Calculated properties

r²SCAN+U+rVV10 gives Fe2(TeO3)Cl2 in P21/m, monoclinic a mean Bader charge (Fe) of 1.45 e, a mean Bader charge (O) of -1.28 e, a mean Bader charge (Te) of 2.38 e and a mean Bader charge (Cl) of -0.71 e.
DFT (r2SCAN) predicts that Ir5In3 in Cmmm, orthorhombic has a colour CIELAB (L*) of 80, a colour CIELAB (a*) of 1, a colour CIELAB (b*) of 2 and a colour CIELAB (C*) of 2.
DFT (r2SCAN) gives NaAgPuS3 in P21/m, monoclinic a mean Bader basin volume (Na) of 9.5 Å³, a mean Bader basin volume (Ag) of 21.5 Å³, a mean Bader basin volume (Pu) of 19.0 Å³ and a mean Bader basin volume (S) of 30.8 Å³.
r²SCAN+U predicts that Li2CoBr4 in P2/m, monoclinic has an electrons per atom (filled shells, Co 3d) of 7.3, a band centre from the valence band top (filled shells, Co 3d) of -3.28 eV, an electrons per atom (filled shells, Br 4p) of 5.6 and a band centre from the valence band top (filled shells, Br 4p) of -1.75 eV.
DFT (r2SCAN) gives YVMnGe2 in I-4m2, tetragonal an absorption of a small sphere in water (400 to 700 nm) of 13 μm²/μm³ and an absorption of a small sphere in water (700 to 1350 nm) of 4.9 μm²/μm³.
DFT (r2SCAN) predicts that CaGa2Ge2 in P-3m1, trigonal (remark: metallic, and in good metals electrons carry most of the heat) has a bulk over shear modulus of 4.01, a longitudinal sound speed of 3.93 km/s, a transverse sound speed of 1.70 km/s, a mean sound speed of 1.92 km/s, a Debye temperature of 205 K and a minimum lattice thermal conductivity of 0.53 W/(m K).
DFT (r2SCAN) predicts that Mg2Ni2Ge in Immm, orthorhombic has a volume of 15.1 Å³ per atom.
DFT (r2SCAN) gives Y2Au5F21 in P2/c, monoclinic an energy above hull of 0.0 meV/atom, a cohesive energy of 3.69 eV/atom, a density of 6.10 g/cm³ and a formation energy with spin-orbit coupling of -2.143 eV/atom.